Calculated properties

Formula; Space group; System; Functional; Remark; Result
YSc₂SiC; P4/mmm; -; HSE06; -; lowest zone-center optical phonon frequency (negative if imaginary) 47.74 1/cm
YbPd₂Pt; P4/mmm; +0.8% biaxial strain parallel to (001); GGA-PBEsol; -; "density of states within about 0.2 eV of the Fermi energy 0.938 states/eV per atom; mean magnitude of the group velocity on the Fermi surface 3.443 10⁵ m/s; strain energy per atom 0.794 meV/atom; direction-averaged in-plane stress σip (positive for tension) 1.129 GPa"
V2B; I4/mcm; at 5 GPa; LDA; -; volume per atom 9.8 Å³ per atom
WFe₂Pt; I-4m2; -; SevenNet-l3i5 (machine-learned potential); -; volume per atom 13.6 Å³ per atom
NaAu₃ZrTe₄; P-42m; -; GGA-PBEsol; doubtful; harmonic average of the effective mass of holes over crystal directions 0.581 m0
Y2S3; P21/m; -; GGA-PBEsol; -; ΘD (elastic) 320.2 K
Hg₃GeO₄; P1; +1.5% biaxial strain parallel to (100); rev-vdW-DF2; -; "strain energy per atom 1.930 meV/atom; direction-averaged in-plane stress σip (positive for tension) 1.349 GPa"
C₈H₆N₂O₂S₄; P-1; -; r2SCANh; -; calculated minimum direct band gap 1.957 eV